Computed values

[PBEsol on HSE06 geometries] cubic Y2O3 in Ia-3, vacancy of O next to a vacancy of Y, charge 0, spin 1/2, on the Y site with 6 O at a mean 2.28 Å, about C1 symmetry, nucleus: Y with 6 O at 2.19 to 2.32 Å, 2.28 Å from the atom with the most spin (remark: this charge is never the stable one; the isotropic part lacks core polarization): ⁸⁹Y isotropic hyperfine coupling constant = 6.25 MHz, ⁸⁹Y dipolar hyperfine coupling constant T (A∥ = A_iso + 2T) = 0.09 MHz